Calculated properties

Compound, Space group, System, Method, Remark, Result
the reaction AlH3(N(CH3)3)* → AlH3* + N(CH3)3* on Mo(110) precovered with 5.3 Br per nm², -, 1.12 nm² cell, harmonic transition-state theory on rev-vdW-DF2, "this method missed its lab check on clean surfaces' barriers; the layer rearranges into a higher form than its reference, and a lower one may exist; it may split as it lands; only an estimate, as no saddle converged; may be too fast, as any rise to the separated fragments isn't counted", log10 of the forward rate constant in s⁻¹ at 200 °C -3.5; log10 of the forward rate constant in s⁻¹ at 300 °C -0.4; log10 of the forward rate constant in s⁻¹ at 400 °C 1.8
hexagonal La2O3, P-3m1, "Al on La's site next to Y on La's site, charge +1, spin 1/2, about C1 symmetry, nucleus: La with 7 O at 2.35 to 2.69 Å, 2.6 Å from the atom with the most spin", r2SCAN on HSE06 geometries, "a lower, rearranged state exists; the isotropic part lacks core polarization", A_iso(¹³⁹La) -23.9 MHz; anisotropic ¹³⁹La hyperfine coupling constant b (A∥ = a + 2b) 5.21 MHz
gaseous GeI, -, name: iodogermylidyne radical, binary-encounter-Bethe (BEB) theory on G0W0 levels//ωB97X-D3(BJ), not checked against measurements, total ionisation cross section σ_ion for 8 eV electrons 0.167 Å²; total ionisation cross section σ_ion for 10 eV electrons 0.642 Å²; total ionisation cross section σ_ion for 12 eV electrons 2.06 Å²; total ionisation cross section σ_ion for 15 eV electrons 4.10 Å²; total ionisation cross section σ_ion for 20 eV electrons 6.64 Å²; total ionisation cross section σ_ion for 30 eV electrons 9.26 Å²
gallium mononitride, #186, "recoiling Ga atom, wurtzite lattice, 4 N nearest neighbours, simulation cell of 192 atoms at 0 K, initial velocity at roughly 3° to [000-1] and 69° to the direction towards a bonded neighbour, along a line passing 0.2 Å from the N atom 3.2 Å in front, a single 51.4 eV recoil event", r2SCAN molecular dynamics, -, displacement of the primary knock-on atom from its lattice site at 5.66 fs 0.67 angstrom; displacement of the primary knock-on atom from its lattice site at 7.57 fs 0.89 angstrom; displacement of the primary knock-on atom from its lattice site at 11.44 fs 1.33 angstrom; displacement of the primary knock-on atom from its lattice site at 17.5 fs 1.95 angstrom; displacement of the primary knock-on atom from its lattice site at 26.08 fs 2.51 angstrom; displacement of the primary knock-on atom from its lattice site at 38.18 fs 2.81 angstrom
monoclinic HfO2, P21/c, "Ca on Hf's site next to a vacancy of O, charge +1, spin 1/2, on the O site with 3 Hf at a mean 2.08 Å, about C1 symmetry, nucleus: O with 2 Hf at 1.98 to 2.06 Å and 1 Ca at 2.25 Å, 2.81 Å from the atom with the most spin", HSE06, this charge is never the stable one, site-projected net spin of p character (PAW sphere) 0.030 electrons
amorphous In-Ga-Zn oxide (In:Ga:Zn = 10:1:1), -, "O atom (neighbours Ga at 1.99 Å (which has 5 O), In at 2.10 Å (5 O), In at 2.16 Å (5 O), In at 2.48 Å (6 O)), defect-free, quenched sample 6, 1 eV broadening, energy scale calibrated to ZnO's measured peak", r2SCAN with half a core hole, not checked against measurements; a learned potential made the glass, "σ_peak (O K-edge absorption, 1st of 2 peaks) 1.07 Mb; O K-edge XAS peak cross-section (peak 2 of 2) 1.26 Mb"
Ge(001)-(2×1) with no spectator adsorbates around the reaction site, -, "reaction Si2H5* → SiH2* + SiH3* (decomposition of an adsorbed fragment; the group's SiH3 moves to a surface Ge atom that is bonded to its site, and its Si atom bonds to a surface Ge atom that is bonded to its site) at neighbouring atoms of two dimers in one row (Ge-Si2H5 and Ge-H), 2.56 nm² surface cell", r2SCAN+rVV10, "a state with two lone dangling bonds may have a lower, spin-polarized form", r(Si-Ge) of the shorter of the two newly formed bonds in the final state 2.41 angstrom; Si–Ge bond distance in the final state (FS) for the longer of the two new bonds 2.41 angstrom
bare MgO(100), -, "recoil ejection of O from the surface, kick 50° from the outward normal at a random open azimuth to the O atom, which has 5 O-Mg bonds to the surface and is outermost, 1.41 nm² cell at 0 K", HSE06 on r2SCAN geometries, not checked against measurements, neutral O removal energy at frozen geometry 9.02 eV
adsorbed rhenium cluster of 4 atoms on clean distorted cubic TaN(100), -, lowest-energy 3D or upright configuration, PBEsol, "a soft, vacancy-free slab, unlike the real crystal", "minimum Re-Re interatomic distance in the cluster 2.37 angstrom; d_min to surface N 2.00 angstrom; sum of the Bader charges of the cluster atoms -0.56 e; total Hirshfeld spin moment of the cluster 0.0 μ_B; E_adh, frozen free-cluster reference (positive = bound) 12.56 eV"
charge-compensated Sr-doped tetragonal Hf₀.₅Zr₀.₅O₂ (P42/nmc) with Sr on 3.12% of cation sites and vacancies on 1.56% of O sites, -, "epitaxially strained to the (111) plane of the polar phase at +1% biaxial strain, in its own lowest-energy orientation, single Zr₁₆Hf₁₅SrO₆₃ SQS", r²SCAN, not checked against measurements, calculated energy gap (counting any defect levels) 4.55 eV
IGZO, #160, "Mg_In, ordered host, 1×10²⁰ defects per cm³ in charge state -1, excluding free-carrier scattering", r2SCAN + T-matrix and Boltzmann transport, "this method missed its lab check on dopants that give free carriers; the defect's scattering is probably a little low; the real, disordered material conducts heat much less well", phonon thermal conductivity parallel to the c-axis at room temperature 16.4 W m-1 K-1
OsAl, #221, "vacancy-mediated migration of Cu, substituting for Al, as a complex with a vacant Al site", RPBE on r2SCAN geometries, not checked against measurements; in the lowest pair an atom of Os has filled the Al vacancy and left its own site empty, solute–vacancy binding energy (positive = attractive) 0.22 eV
gaseous VCp(OH), -, name: (cyclopentadienyl)(hydroxo)vanadium, r2SCAN-D4//ωB97X-D3(BJ), not checked against measurements, vertical ionization energy 7.07 eV; adiabatic ionization potential 6.92 eV
"amorphous multicomponent oxide with In, Ga and Zn cations in a mole ratio of 3:2:1", -, "O atom (bonded to 3 In and 1 Ga; 3.05 Å from the defect) at an O vacancy (charge 0; the missing O was bonded to 3 In and 1 Zn; nearest metals In at 1.9 Å, Zn at 1.9 Å, In at 2.1 Å, In at 3.2 Å and Zn at 3.5 Å)", r²SCAN, such values missed their lab check; a learned potential made the glass; it may ionize in a larger cell, ¹⁷O QCC (C_Q) -1.97 MHz; EFG asymmetry parameter η 0.19
reaction Ir(CH2CHCHCH2)(Cp)* → Ir(CH2CHCHCH)(Cp)* + H* on Ir(100), -, -, RPBE//rev-vdW-DF2, "the reactant is unbound in this method, so this means little", Ea from the adsorbed reactant 0.81 eV
CH₃CH₂I* → CH₃CHI* + H* on Rh(111) already carrying 5.0 × 10¹⁴ I adatoms/cm², -, surface cell area 1.01 nm², r2SCAN+rVV10//rev-vdW-DF2, the same calculation in rev-vdW-DF2 missed its lab check on clean surfaces' barriers; the slab's lower magnetic state isn't used, Ea from the adsorbed reactant 1.01 eV; reverse activation barrier from the separately adsorbed products 0.80 eV; ETS − E(gas-phase reactant) 0.29 eV
NbH3Cp2 adsorbed on Si-terminated NbSi2(10-12) precovered with 4.9 I per nm², -, surface cell area 2.05 nm², RPBE//rev-vdW-DF2, the same calculation in rev-vdW-DF2 missed its lab check on clean surfaces; the surface itself rearranges; the clean surface was searched harder than the layer, change in adsorption energy relative to the clean surface (positive = weaker binding) 0.62 eV
zircon-type ZrSiO₄, -, "V_Zr, M_tot = 1 μ_B at q = -3, M_tot = 0 μ_B at q = -4", r²SCAN, one charge is never the lowest (negative U); such values missed their lab check, "PL FWHM (0 K, electron capture, initial charge -3) 0.55 eV"
clean platinum (111) surface, -, "ordered monolayer of the phosphonic acid C10H6F17O3P (R-PO(OH)2 → RPO3* + H2, R = 1H,1H,2H,2H-perfluorodecyl), surface density 3.75 molecules per nm², 1 in each cell", BEEF-vdW on rev-vdW-DF2 geometries, not checked against measurements, "per-molecule reaction energy ΔEr (from the uncoated surface and gaseous reactant, ΔEr < 0 favorable) -0.04 eV; work function of the bare surface 5.92 eV"
"Si₃N₄ (amorphous, 4.3 NH₂ + 4.3 NH per nm²)", -, "C atom (in a molecule with no bond to the surface; bonded to 2 H and 2 C; 1.5 Å above the adsorbate-free surface's top heavy atom) of intact adsorbed Ru(EtCp)2, adsorbed at an areal density of 0.86/nm²", r2SCAN on r2SCAN+rVV10 geometries, "one small patch, and a learned potential made the glass; the surface is metastable, as it has a lower form", "ground-state Bader charge of C 0.02 e; Bader charge of C with the core hole (hole charge included) -1.10 e; number of electrons gained by the adsorbate on core-hole formation from Bader analysis, which overestimates the charge transfer 0.07"
zinc monoselenide, -, "V_Se–N_Se center, charge -1, atom: Zn with 1 N at 1.91 Å and 2 Se at 2.46 Å, 1.9 Å from the defect", HSE06 ΔSCF on r2SCAN geometries, "such values missed their lab check, which had only other elements", Zn 2p XPS chemical shift relative to the defect-free host -0.18 eV
orthorhombic Pca2₁ Hf₀.₅Zr₀.₅O₂, -, "epitaxially strained to the (101) plane of the polar phase at -2% biaxial strain, in its own lowest-energy orientation, single Hf₁₆Zr₁₆O₆₄ SQS", PBEsol, not checked against measurements, shortest lattice parameter of the pseudocubic cell 4.934 angstrom; length of the middle pseudocubic axis 5.049 angstrom; longest edge of the pseudocubic cell 5.242 angstrom
O vacancy with added H near the interface of SiO₂ on the polar faces of GaN, -, "1.2 Å deep in a-SiO₂ on Ga-face GaN (0001), interface 1", HISS, one site in one model; the passivant doesn't stay bonded at the defect; includes a wider rearrangement of the stack; the same calculation in HSE06 missed its lab check, "E(+3/+1) − EV, with EV of GaN 2.03 eV"
zinc-blende InP, F-43m, "Be on In's site next to Mg on In's site, charge 0, atom: Mg with 3 P at 2.45 to 2.48 Å, part of the defect", r²SCAN, -, ground-state Bader charge of Mg 1.53 e
Y-substituted wurtzite AlN (33.3% cation-site substitution), -, "(0001) film, εxx = εyy = +1%, single SQS cell (Al₃₂Y₁₆N₄₈), lowest unconstrained switching pathway found, 48 f.u. switched", PBEsol, not checked against measurements, switching barrier Eb 32.4 meV per formula unit
Cl–Si(100)(2×1) with one Si–Cl bond per dimer atom, -, "F atom (in F2Si; bonded to Si; one of 2 alike) of reacted SiF2 (turned into ClF2Si (with Cl from the slab, on Si)), adsorbed at an areal density of 0.85/nm²", r2SCAN on r2SCAN+rVV10 geometries, other products may be lower, "ground-state Bader charge of F -0.84 e; Bader charge of F with the core hole (hole charge included) -0.03 e; number of electrons gained by the adsorbate on core-hole formation from Bader analysis, which overestimates the charge transfer 0.56"
Pca2₁ HfO₂ with La on 3.12% and P on 3.12% of the cation sites, -, "cell relaxed to zero stress, single Hf₃₀LaPO₆₄ SQS, all units switched together through Pbcm, oxygen penetrating the cation planes", r²SCAN, not checked against measurements, "switching barrier Eb 181.2 meV per formula unit; energy of the switched state relative to the initial state, with the dopant sites unchanged 7.6 meV per formula unit; Ps = ΔP/2 along the c axis 75.0 μC/cm2"
the aqueous cleavage of the Si-O bond of Si(OH)2-O in the ring Si(OH)2O(SiH2O) (a cluster model of strained SiO2) by water (helped by NH3), -, "3 further explicit waters, etchant at 1 mol/L, associative path", PBE0-D3(BJ)/SMD//B3LYP-D4, this method missed its lab check; the change with temperature is unreliable, log10 of the pseudo-first-order Eyring rate constant per bond in s⁻¹ at 80 °C and 1 mol/L etchant 8.0
migration of the S atom deeper into ScSi at its Sc-terminated (010) surface, -, "in the c < a < b setting, S at 1.7 atoms/nm², going from its most stable surface site to its most stable site up to 2.15 Å beneath the surface", rev-vdW-DF2 + harmonic transition-state theory, "not checked against measurements; run without spin, though it may be magnetic; a whole plane shifted sideways, so it may depend on the slab's size; a lower route may have been missed; the saddle leads to a state with a displaced host atom", lg(k/s⁻¹) at 200 °C -28.7; lg(k/s⁻¹) at 300 °C -21.6; lg(k/s⁻¹) at 400 °C -16.6
ordered Hf₀.₅Zr₀.₅O₂, #2, "Cᵢ, atomically ordered alloy", r2SCAN with HSE06 band edges, a lower state may be missing; the host's gap may be too narrow, ε(0/2-) − Ev 3.60 eV; Ec − ε(0/2-) 1.78 eV
beta-gallium sesquioxide, -, "Ca_Ga, charge 0, spin 1/2, on the Ga site with 6 O at a mean 2.00 Å, about C1 symmetry, nucleus: Ga with 6 O at 1.94 to 2.08 Å, 4.41 Å from the atom with the most spin", PBEsol on HSE06 geometries, the isotropic part lacks core polarization, Fermi contact term for ⁶⁹Ga -10.1 MHz; ⁶⁹Ga anisotropic hyperfine parameter b (A∥ = a + 2b) 0.72 MHz
clean rutile GeO₂(110) slab, -, "ordered monolayer of the amine C12H27N (R-NH2 → RNH2*, R = dodecyl), surface density 2.8 molecules per nm², 1 in each cell", rev-vdW-DF2, sensitive to the slab's thickness, number of tail bonds in the gauche conformation 0 per cell; average number of molecule–surface bonds 1 per molecule; N_ads–Ge_surf bond distance 2.10 angstrom